the reaction H2O2* → 2 OH* on Rh(111) precovered with 1.3 hfac per nm², 1.57 nm² cell, hfac: hexafluoroacetylacetonate; rev-vdW-DF2 (remark: this method missed its lab check on clean surfaces' barriers; an adsorbed state may be short-lived; the saddle is mainly another motion than the bond's breaking); activation barrier from the adsorbed reactant: 0.02 eV
bare Cu(110), ordered monolayer of the amine C8H19N (R-NH2 → RNH2*, R = octyl); BEEF-vdW on rev-vdW-DF2 geometries (remark: not checked against measurements; a thicker slab binds a little more weakly; a small difference, which magnifies errors); reaction energy per added molecule (on going from 3.72 to 4.46 per nm², negative if favourable): -0.3 eV; reaction energy per added molecule (on going from 4.46 to 5.58 per nm², negative if favourable): -0.8 eV
OH-terminated α-cristobalite SiO2(101) with 4.9 OH nm⁻² as single silanols, reaction Sn-O-H* + SiCl4 → Sn-O-SiCl3* + HCl (next cycle's ligand exchange; following O-H* + SnCl4 → O-SnCl3* + HCl and then O-SnCl3* + H2O → O-SnCl2(OH)* + HCl and then O-SnCl2(OH)* + H2O → O-SnCl(OH)2* + HCl and then O-SnCl(OH)2* + H2O → O-Sn(OH)3* + HCl; the grafted Sn is bonded to one O and one OH of the surface), cell area 1.63 nm²; HSE06-D3(BJ)//r²SCAN+rVV10 (remark: the starting surface has a lower form); computed gap of the thin slab with its surface states (before the step): 6.18 eV; highest occupied level of the slab (before the step, relative to vacuum): -8.82 eV; lowest unoccupied level of the slab (before the step, relative to vacuum): -2.64 eV; computed gap of the thin slab with its surface states (at the transition state): 4.33 eV; computed gap of the thin slab with its surface states (after the step, with any gaseous product gone): 5.94 eV; highest occupied level of the slab (after the step, with any gaseous product gone, relative to vacuum): -8.91 eV
bare wurtzite ZnO(10-10), etch step SOCl2(g) → Cl (on 2 Zn) + SOCl (on 1 O and 1 Zn), with the surface's Zn-O formed, and Zn-O parted (SOCl2 breaking its S-Cl bond), 1.34 nm² cell; r²SCAN+rVV10 (remark: not checked against measurements; a lower product lies off this path); reaction energy (from the separated reactants to the product): -3.02 eV
adsorbate-free Mo(110), O atom (in C11H10Co2O5; bonded to C, and to 2 Mo of the surface) of the adsorbed product of the step CCTBA → CO* + C11H10Co2O5* (CCTBA dissociates at its Co-C bond), adsorption density 0.89 nm⁻²; r²SCAN+rVV10 (remark: the product may have lower forms); bond length O-C: 1.34 Å; shortest bond length O-Mo (to the surface): 2.16 Å; longest bond length O-Mo (to the surface): 2.24 Å; height above the adsorbate-free surface's top heavy atom: 1.8 Å
amorphous InGaZnO4 quenched at 270 K/ps, O atom (neighbours In at 2.05 Å (which has 5 O), Zn at 2.09 Å (5 O), In at 2.11 Å (5 O), In at 2.45 Å (6 O)), defect-free quenched configuration #6, spectral broadening 1 eV, measured ZnO peak used as the energy calibration standard; LAK with a full core hole on r²SCAN geometries (remark: not checked against measurements; a learned potential made the glass); peak cross-section of the O K-edge absorption (1st of 3 peaks): 0.85 Mb; peak cross-section of the O K-edge absorption (2nd of 3 peaks): 0.81 Mb; peak cross-section of the O K-edge absorption (3rd of 3 peaks): 0.74 Mb
HCHO on the Ir(111) surface at a hexafluoroacetylacetonate precoverage of 1.9 nm⁻², 1.61 nm² cell, hfac: hexafluoroacetylacetonate; optB88-vdW//rev-vdW-DF2 (remark: the same calculation in rev-vdW-DF2 missed its lab check on clean surfaces; an adsorbed state may be short-lived; the clean surface's cell may differ in width); change in adsorption energy from the clean surface (positive if weaker): 0.00 eV
the gas-phase ligand exchange Ga(CH3)3 + SiF4 → Ga(CH3)2F + SiF3CH3; PBE0-D3(BJ)//ωB97X-D3(BJ) (remark: not checked against measurements); reaction enthalpy at 298 K: -4.8 kJ/mol
hydroxylated monoclinic HfO2(-111), with 2.3 terminal OH and 2.3 bridging OH per nm², then modified (OH replaced by F: 3.1 per nm²), recoil ejection of HfF2 from the surface, kick along the outward normal to the group HfF2 as a whole with ligands that it shared with its neighbours, which has 5 Hf-O and 1 F-Hf bonds to the surface and whose Hf lies 1.85 Å below the highest atom, 1.31 nm² cell at 0 K; PBEsol on r²SCAN geometries (remark: not checked against measurements); frozen-atom removal energy (to take neutral HfF2 far away with every atom frozen): 17.17 eV
amorphous In-Ga-Zn oxide (In:Ga:Zn = 5:1:6), O atom (bonded to 2 In and 2 Zn; 3.11 Å from the defect) at an O vacancy (charge 0; the missing O was bonded to 2 In and 2 Zn; nearest metals In at 1.8 Å, In at 1.9 Å, Zn at 2.0 Å, Zn at 2.6 Å and Ga at 3.7 Å); r2SCAN (remark: such values missed their lab check; a learned potential made the glass); quadrupole coupling C_Q of ¹⁷O: 2.20 MHz; field-gradient asymmetry η: 0.26
H* on Al-terminated NiAl(100), 1.5 H/nm², most stable site; rev-vdW-DF2; height of H above the clean surface's top atoms: 1.82 Å; distance from H to the nearest Al: 1.61 Å; Bader charge of H: -0.71 e
zinc-blende GaP in #216, magnesium-vacancy pair (Mg_Ga–V_P), global-minimum configuration found for each charge state; HSE06 (remark: not checked against measurements); transition level above valence band (0/-1): 1.47 eV; pressure coefficient of the transition level's height above the valence band (0/-1): -35 meV/GPa; pressure coefficient of the transition level's depth below the conduction band (0/-1): 15 meV/GPa